{"compound": "TeSeO4", "space_group": "Ima2", "method": "r2SCANh", "formation energy [eV atom⁻¹]": -0.87}
{"compound": "Ba2Y2O5", "space_group": "C2/m", "method": "r2SCAN", "formation energy [eV atom⁻¹]": -3.35}
{"compound": "HfTi2O", "space_group": "Cmmm", "method": "r2SCAN+rVV10", "formation energy [eV atom⁻¹]": -1.59}
{"compound": "Li2SrTa2O7", "space_group": "Cmcm", "method": "r2SCAN", "formation energy [eV atom⁻¹]": -3.06}
{"compound": "K3V3O8", "space_group": "P-3m1", "method": "r2SCAN+U", "formation energy [eV atom⁻¹]": -2.45}
{"compound": "MgNiSnO4", "space_group": "P4_122", "method": "r2SCAN", "formation energy [eV atom⁻¹]": -1.99}
{"compound": "HgNb2O6", "space_group": "Pbcn", "method": "r2SCAN", "formation energy [eV atom⁻¹]": -2.34}
{"compound": "D022 TaGa3", "method": "LDA", "formation energy [eV atom⁻¹]": -0.24}
{"compound": "SrNiAl4", "space_group": "Pmma", "method": "r2SCAN", "formation energy [eV atom⁻¹]": -0.42}
{"compound": "Fe5SiB2", "space_group": "I4/mcm", "method": "r2SCAN", "formation energy [eV atom⁻¹]": -0.27}
{"compound": "Ba3ZnO4", "space_group": "Pnma", "method": "HSE06", "formation energy [eV atom⁻¹]": -2.25}
{"compound": "LiNi4Cu7", "space_group": "P4mm", "method": "r2SCAN", "formation energy [eV atom⁻¹]": 0.02}
{"compound": "Ta5W2", "space_group": "R-3m", "method": "r2SCAN+rVV10", "formation energy [eV atom⁻¹]": -0.07}
{"compound": "Sr3Si2O7", "space_group": "I4/mmm", "system": "no spin", "method": "r2SCAN", "formation energy [eV atom⁻¹]": -3.04}
{"compound": "beta-zirconium monosilicide", "method": "PBEsol", "formation energy [eV atom⁻¹]": -1.03, "experimental value": "ZrSi (phase not stated): formation enthalpy = -35.4 kcal/mol (298 K)"}
{"compound": "La4ScTe5", "space_group": "R-3m", "method": "r2SCAN+rVV10", "formation energy [eV atom⁻¹]": -1.72}
{"compound": "NdMgNi4H4", "space_group": "Pmn2_1", "method": "r2SCAN", "formation energy [eV atom⁻¹]": -0.29}
{"compound": "Hf4N3", "space_group": "R3m", "method": "r2SCAN", "formation energy [eV atom⁻¹]": -1.67}
{"compound": "Zr2V6Sb9", "space_group": "P4/nmm", "method": "r2SCAN", "formation energy [eV atom⁻¹]": -0.35}
{"compound": "strontium thioaluminate", "space_group": "Cccm", "method": "r2SCAN", "formation energy [eV atom⁻¹]": -1.69}
{"compound": "Hf3As", "space_group": "C2/c", "method": "r2SCAN", "formation energy [eV atom⁻¹]": -0.72}
{"compound": "Re2Al", "space_group": "I4/mmm", "method": "r2SCAN+rVV10", "formation energy [eV atom⁻¹]": -0.29}
{"compound": "MgCdZn2O4", "space_group": "I-42m", "method": "r2SCAN", "formation energy [eV atom⁻¹]": -1.81}
{"compound": "NaLi6Sn2", "space_group": "Pnnm", "method": "r2SCAN+rVV10", "formation energy [eV atom⁻¹]": -0.39}
{"compound": "WNi4", "space_group": "I4/m", "method": "r2SCAN", "formation energy [eV atom⁻¹]": -0.06}
{"compound": "In7Sb25S48", "space_group": "Cm", "system": "no spin", "method": "HSE06+D3", "formation energy [eV atom⁻¹]": -0.28}
{"compound": "Li2BaAs", "space_group": "Pmmn", "method": "r2SCAN+rVV10", "formation energy [eV atom⁻¹]": -0.80}
{"compound": "barium hexafluorotitanate", "space_group": "R-3m", "method": "HSE06", "formation energy [eV atom⁻¹]": -3.85}
{"compound": "Ca6HfS8", "space_group": "Fm-3m", "method": "r2SCAN", "formation energy [eV atom⁻¹]": -2.34}
{"compound": "SnS2", "space_group": "P21/c", "method": "rev-vdW-DF2", "formation energy [eV atom⁻¹]": -0.32, "experimental value": "SnS2 (P-3m1): formation enthalpy = -167.4 kJ/mol (298 K)"}
{"compound": "AgTiF6", "space_group": "P-1", "method": "r2SCAN", "formation energy [eV atom⁻¹]": -2.77}
{"compound": "BaSnSb2", "space_group": "I4/mcm", "method": "r2SCAN", "formation energy [eV atom⁻¹]": -0.66}